| crystal | symmetry | case | method | result |
|---|---|---|---|---|
| tetragonal CsLaP₂O₇ | P4/mmm | - | r²SCAN | average DOS within approximately ±0.4 eV of the Fermi level 0.043 states/eV per atom |
| PHF2 | P212121 | at 6 GPa | r2SCAN+D3(BJ) | calculated electronic band gap 2.5 eV |
| Ga3ScO6 | R3 | - | r²SCAN | bulk modulus B0 216 GPa |
| trigonal Al₃Ti₃C₄ | P3m1 | - | LDA | average DOS within approximately ±0.2 eV of the Fermi level 0.531 states/eV per atom |